First-principles data

Q: What does r2SCAN give for Al8As7Sb (Pm) (+2.4% uniaxial strain along [010])?
A: The longest distance from Sb to its first shell of neighbours is 2.641 Å and the mean transverse strain is -0.574 %.

Task: estimate the PBEsol result for Al3GaSb2As2 (Cmm2) (+3.6% biaxial strain in the (001) plane).
Answer: longest distance from Sb to its first shell of neighbours 2.661 Å and strain normal to the (001) plane -3.678 %

Q: What does PBEsol give for Ag3Sb (Pmmn)?
A: The longest distance from Sb to its first shell of neighbours is 3.056 Å.

Q: What does r2SCAN give for indium gallium aluminum antimonide (InGa4AlSb6) (Cm, no. 8) (+1.5% biaxial strain in the (001) plane)?
A: The longest distance from Sb to its first shell of neighbours is 2.839 Å and the strain normal to the (001) plane is -1.099 %.